DFT results

Calculations on Au$_{2}$NiAs$_{2}$ [#14] with r2SCAN+rVV10 yield an E$_{form}$ of -0.10 eV per atom. With DFT (r2SCAN), we obtain for TaMoC [P4/nmm] an average volume per atom of 12.8 A^3/atom. With DFT (r2SCAN), we obtain for CaTiSe2 [P-1] a net magnetization of 0.00 Bohr magnetons per atom. Calculations on ZnCu$_{3}$O$_{4}$ [#8] with DFT (r2SCAN) yield a calculated energy band gap of 0.13 eV. With DFT (r2SCAN), we obtain for ScMnMg$_{3}$N$_{4}$ [#12] a crystal density of 3.62 g/cm^3, a ΔE vs. competing phases of 124 meV per atom, a cohesive energy E$_{c}$ of 4.54 eV per atom and an electronic DOS g(E$_{F}$) of 0.14 per eV per atom. With DFT (r2SCAN), we obtain for Rh$_{6}$ZrY$_{4}$Ge$_{6}$ [#229] a net magnetization of 0.11 Bohr magnetons per atom. Calculations on TbH3 [C2/m] with DFT (r2SCAN) (remark: 4f moments left out) yield a net magnetization of 0.00 Bohr magnetons per atom. With r2SCAN+U, we obtain for Ti$_{2}$GeO$_{5}$ [#29] a crystal density of 4.20 g/cm^3 and a ΔE vs. competing phases of 42 meV per atom.